Within r2SCAN+U, V₄Mn₃GdO₁₂ in R3̄ is found to have a Curie temp. of 328 K, a mean-field ordering temperature of 488 K, a Weiss temperature of 269 K, a magnon energy bandwidth of 225 meV, a spin-wave stiffness of 88 meV Å² and an exchange stiffness parameter of 4.6 pJ/m.
C₂₃H₁₆S in P1̄ was studied in hybrid DFT (HSE06), where its calculated E_gap equals 3.04 eV.
Within DFT (r2SCAN), Ti6WIr5 in Cmmm is found to have a Ti–Ir nearest-neighbor distance of 2.65 Å and a Ti–W nearest-neighbor distance of 2.67 Å.
CaCrNpO6 in P-31c was studied in r2SCAN+U, where its V_zz(Ca) equals -0.80 ×10²¹ V/m², its η_Q(Ca) equals 0.00, its size of the Ca NMR quadrupolar coupling C_Q equals 0.787 MHz, its maximum calcium nuclear quadrupole resonance (NQR) frequency equals 0.169 MHz, its V_zz(Cr) equals -0.031 ×10²¹ V/m² and its η_Q(Cr) equals 0.00.
Within DFT (r2SCAN), MgWB4 in P6/mmm is found to have a bare intraband plasma frequency ħω_p of 5.18 eV, a lowest principal unscreened plasma frequency of 3.32 eV, a −ε′/ε″ (633 nm) of 0.32, a solar absorptance of an opaque sample of 42 %, a daylight transmission at 10 nm thickness of 35 % and a hyperbolic bandwidth of 0.00 eV.
C₁₂H₁₂BrPS in P1̄ was studied in r2SCAN + SOC, where its r2SCAN+SOC band gap equals 2.61 eV.
Nb₂CaK₂O₇ in I4/mmm was studied in r2SCAN + SOC, where its spin splitting ΔE_VB equals 0.00 meV, its valence-band spin-splitting constant equals 0.00 eV Å, its conduction-band spin splitting equals 0.00 meV and its k-linear conduction-band spin-splitting coefficient equals 0.00 eV Å.
Within DFT (r2SCAN), Au₄AgMg₂Sr in R3̄m is found to have a V/N of 21.4 Å3/atom.